Task: estimate the r2SCAN on r2SCAN+rVV10 geometries result for a C atom (bonded to 3 H and C; one of 3 alike) of intact adsorbed dicobalt hexacarbonyl tert-butylacetylene on bare a-InGaZnO4 surface (surface coverage 0.86 nm⁻²) (remark: one small patch, and a learned potential made the glass).
Answer: ground-state QTAIM charge of C 0.04 e, Bader charge of C with the core hole (hole charge included) -1.10 e, Bader electrons gained by the adsorbate upon core-hole creation (overestimates the charge transfer) 0.08 and highest minus lowest initial-state C 1s core-level shift (CLS) among like atoms 0.15 eV